According to rev-vdW-DF2, the band of the Si-O stretch of OH bonded to Si (the higher in wavenumber of 2 such; one mode per cell) at the reacting site before the step O-H* + O-HfBr3* → (O)2HfBr2* + HBr (earlier: HfBr4 binds at O-H and loses Br as HBr) on amorphous SiO2 with 4.1 OH per nm² (1.5 nm² cell) (remark: one small patch, and a learned potential made the glass) has a mean bond distance of the stretching bonds of 1.602 Å.
According to r2SCAN+rVV10, (0001)-oriented AlN with OH (θ = 0.75) and H2O (θ = 0.25) preadsorbed on separate top Al atoms, plus HF adsorbed at an areal density of 8.0 × 10¹⁴ cm⁻² (1.00 nm² cell) (remark: a rebuilt layer, which a real surface needn't reach; from a provisional projection; the polar slab has an unscreened field; the starting surface has a lower form) has a mean ICOHP per H–N bond, added H with 1 N neighbours of -9.44 eV and an average H–N ICOBI of added H atoms coordinated to 1 N of 0.83.
According to DFT (PBEsol), the band of the torsion of OH bonded to Hf (one mode per cell) at the reacting site before the step O-H* + MoO2Cl2 → O-MoO2Cl* + HCl on amorphous HfO2 slab bearing 6.7 OH per square nanometer of surface (1.2 nm² cell) (remark: not checked against measurements; one small patch, and a learned potential made the glass) has an infrared intensity per cell for polarization perpendicular to the surface of 24 km/mol.
According to HSE06 ΔSCF on r2SCAN geometries, a N–Ti defect pair (N(O)–Ti(Zr)) in baddeleyite (ZrO2) (charge -1, on the O site with 4 Zr at 2.15 to 2.27 Å, atom: N with 1 Ti at 1.94 Å and 3 Zr at 2.17 to 2.29 Å, part of the defect) (remark: such values missed their lab check) has a N 1s BE shift referenced to the nitrogen-on-oxygen defect with charge -1 of 0.18 eV.